compound	space group	case	functional	remark	E_form [eV atom⁻¹]
Sr2Pb3	P4/mbm, No. 127	-	r²SCAN+D3(BJ)	doubtful: it includes the strain energy of another functional's geometry	-0.59
BiSbSeTe2	R3m, No. 160	nanosheet, 1 layer	PET-OMat-S+D3(BJ) (machine-learned potential)	-	-0.17
ordered NiGe0.5Si0.5	P2_1/m, No. 11	-	PBE	-	-0.40
HfGeSi4N8	Pm	-	optB86b-vdW	doubtful: it includes the strain energy of another functional's geometry	-1.02